DFT results

formula & space group & system & theory & calculated electronic band gap [eV] \\
\hline
TiPdNiAl & P$\bar{6}$m2 & in the HfPdNiAl lattice & TM & 0.00 \\